crystal  system  method  remark  result
Al_Si near the Si3N4/Al0.25Ga0.75N polar-face interfaces  1.7 Å into amorphous Si3N4 from interface 1 (metal-polar Al0.25Ga0.75N(0001)/Si3N4), site bonded to 4 N  HSE  one site in one model; this method missed its lab check  0/-1 trap level above the Al0.25Ga0.75N valence band edge 1.15 eV; energy from the 0/-1 defect transition level up to the Al0.25Ga0.75N CBM 2.57 eV; thermodynamic transition level ε(0/-1) relative to the valence band maximum of amorphous Si3N4 0.48 eV; energy from the 0/-1 transition level up to the amorphous Si3N4 CBM 3.96 eV
N vacancy in the near-interface region of SiO2 on polar-face Al0.25Ga0.75N  5.8 Å into the Al0.25Ga0.75N from interface 2 (N-face (000-1) Al0.25Ga0.75N against SiO2), site bonded to 2 Al + 2 Ga  HSE  one site in one model; includes a wider rearrangement of the stack; not converged with the cell's size; an unsure charge correction; this method missed its lab check  +3/+1 trap level above the Al0.25Ga0.75N valence band edge 0.81 eV; energy from the +3/+1 defect transition level up to the Al0.25Ga0.75N CBM 2.91 eV; thermodynamic transition level ε(+3/+1) relative to the valence band maximum of amorphous SiO2 1.77 eV; energy from the +3/+1 transition level up to the amorphous SiO2 CBM 5.70 eV
O on N's site with added H near the interface of Al2O3 on Al0.25Ga0.75N(0001)  3.6 Å into the Al0.25Ga0.75N from interface 1, the Ga face, (0001), of Al0.25Ga0.75N against Al2O3  r²SCAN  one site in one model; the same calculation in HSE06 missed its lab check  +2/0 trap level above the Al0.25Ga0.75N valence band edge 1.67 eV